Calculated properties

When a nearest-neighbor H$_{\mathrm{i}}$–V$_{\mathrm{Sb}}$ pair in GaSb (lowest-energy configuration for each charge state) is calculated with r2SCAN meta-GGA (remark: not checked against measurements), the relaxation volume (charge 0) is -17.1 Å³, the slope of the formation energy with tensile biaxial strain in the (001) plane (charge 0, minimum over orientations) is 19 meV/%, the slope of the formation energy with tensile biaxial strain in the (001) plane (charge 0, maximum over orientations) is 158 meV/%, the slope of the formation energy with tensile strain under uniaxial stress along [110] (charge 0, minimum over orientations) is -7 meV/% and the slope of the formation energy with tensile strain under uniaxial stress along [110] (charge 0, maximum over orientations) is 141 meV/%.